Crystal & Space group & Case & experiment & Theory & Result \\
\hline
Ag₂TeO₃ & No. 14 & - & - & r2SCAN meta-GGA & bulk modulus B_0 38 GPa \\
alpha-quartz SiO₂ & - & - & mean surface energy = 0.78 J/m² (quartz, powder) & r2SCAN meta-GGA & average surface energy of the equilibrium crystal shape 1.26 J m⁻²; relative area of the most exposed facet family in the Wulff construction 100 %; flatness of the crystal's equilibrium form 1.11; elongation of the crystal's equilibrium form 1; particle sphericity from the Wulff construction 0.81; E_f of a 5 nm nanoparticle -2.873 eV atom⁻¹ \\
B2 GaRh & - & (110) slab & - & r2SCAN meta-GGA & E_ad of H using r²SCAN -0.34 eV; E_ad of S using r²SCAN -1.165 eV; E_ads(H) − E_ads(S) (r2SCAN) 0.82 eV \\
Pt₃Li₂Si & No. 166 & neutral Pt-site vacancy, Pt-rich & - & r2SCAN meta-GGA & formation enthalpy 2.0 eV \\
Sc4As3Te & Cmmm & - & - & r2SCAN meta-GGA & density 5.10 g/cm³; E_hull (compound itself excluded from the hull) 36 meV per atom; cohesive energy 4.92 eV atom⁻¹; density of states at the Fermi energy 0.27 per eV per atom \\
ZrSc₂O₅ & No. 62 & - & - & HSE06 hybrid DFT & net spin moment 0.0 μB per atom \\
InGa2N3 & P63mc & neutral Ga vacancy, Ga-rich & - & r2SCAN meta-GGA & formation enthalpy 6.0 eV \\
WMoSi4 & P4/mmm & - & - & r2SCAN meta-GGA & atomic volume 13 Å³/atom \\
MgBaSiO₄ & No. 173 & - & - & r2SCAN meta-GGA & atomic volume 15 Å³/atom \\
Ga₅Mn₂ & No. 127 & - & - & r2SCAN meta-GGA & E_f -0.1 eV atom⁻¹ \\
chalcopyrite BeGeAs₂ & - & - & - & r2SCAN+rVV10 & net spin moment 0.0 μB per atom \\
Ti₂Sc₂O₇ & No. 12 & - & - & r2SCAN meta-GGA & high-frequency dielectric constant ε_∞ (r2SCAN) 4.28 \\